Relaxed structures from a DFT study of the gas-phase abstraction AlCl3 + GeH3 → AlCl2 + GeH3Cl

They can include metastable forms and fragments. Learned potentials proposed many of the starting structures.

The reactants' complex (1 Al, 3 Cl, 1 Ge and 3 H atoms, doublet), relaxed in ωB97X-D3(BJ):
8
pbc="F F F"
Al -0.942 1.063 -0.049
Cl -1.262 1.179 2.013
Cl 0.329 2.456 -0.951
Cl -2.348 0.066 -1.23
Ge 0.871 -0.983 0.045
H 1.239 -1.221 -1.421
H 0.1 -2.132 0.695
H 2.013 -0.428 0.898
